DFT results

InAl2NP2 (P3m1, trigonal) / PET-MAD-S 1.6 (machine-learned potential) / polycrystalline shear modulus in the Voigt-Reuss-Hill approximation 48.73 GPa / E_VRH 124.7 GPa / elastic stiffness c11 171.1 GPa / elastic stiffness c12 57.93 GPa / elastic stiffness c13 49.18 GPa / elastic stiffness c33 191.9 GPa
ordered Ba0.5Sr0.5O (P-6m2, hexagonal), periodic 1/1 multilayer / LDA / polycrystalline shear modulus in the Voigt-Reuss-Hill approximation 41.67 GPa / E_VRH 108.6 GPa / polycrystalline Poisson's ratio ν (Hill average) 0.303 / speed of sound (longitudinal, polycrystalline) 4.936 km/s / polycrystalline shear wave velocity 2.624 km/s / θD from the mean sound velocity 335.4 K
β-mercury sulfide / PBEsol / polycrystalline shear modulus in the Voigt-Reuss-Hill approximation 15.88 GPa / E_VRH 43.79 GPa / elastic stiffness c11 71.12 GPa / elastic stiffness c12 54.68 GPa / elastic stiffness c44 24.63 GPa / polycrystalline Poisson's ratio ν (Hill average) 0.379; vs experiment: C11 = 81.3 GPa (cubic), C12 = 62.2 GPa (cubic), C44 = 26.4 GPa (cubic)
Y4CdPdAg2 (P4/mmm), 1 + 1 superlattice / PET-OMAD-S (machine-learned potential) / polycrystalline shear modulus in the Voigt-Reuss-Hill approximation 28.25 GPa / E_VRH 75.07 GPa / polycrystalline Poisson's ratio ν (Hill average) 0.329 / speed of sound (longitudinal, polycrystalline) 3.926 km/s / polycrystalline shear wave velocity 1.983 km/s / θD from the mean sound velocity 233.3 K
Ca2MgGa7 (P-4m2, tetragonal) / PET-OMat-S (machine-learned potential) / polycrystalline shear modulus in the Voigt-Reuss-Hill approximation 19.89 GPa / E_VRH 52.39 GPa / elastic stiffness c11 71.01 GPa / elastic stiffness c12 39.17 GPa / elastic stiffness c13 28.30 GPa / elastic stiffness c33 97.01 GPa
ordered CaHf0.5Ti0.5Sb2 (P21/m, monoclinic), periodic 2/2 multilayer / PET-OMat-S (machine-learned potential) / polycrystalline shear modulus in the Voigt-Reuss-Hill approximation 25.35 GPa / E_VRH 65.84 GPa / polycrystalline Poisson's ratio ν (Hill average) 0.299 / speed of sound (longitudinal, polycrystalline) 3.830 km/s / polycrystalline shear wave velocity 2.052 km/s / θD from the mean sound velocity 226.4 K
Ta5Nb5Ru2 (P2/m), 1 + 1 superlattice / PET-OMAD-S (machine-learned potential) / polycrystalline shear modulus in the Voigt-Reuss-Hill approximation 59.47 GPa / E_VRH 161.4 GPa / polycrystalline Poisson's ratio ν (Hill average) 0.357 / speed of sound (longitudinal, polycrystalline) 4.552 km/s / polycrystalline shear wave velocity 2.146 km/s / θD from the mean sound velocity 280.5 K
SrLu2H8 (P4/mmm, tetragonal) / PET-OMAD-S (machine-learned potential) / polycrystalline shear modulus in the Voigt-Reuss-Hill approximation 32.80 GPa / E_VRH 79.48 GPa / elastic stiffness c11 94.21 GPa / elastic stiffness c12 33.57 GPa / elastic stiffness c13 20.58 GPa / elastic stiffness c33 79.24 GPa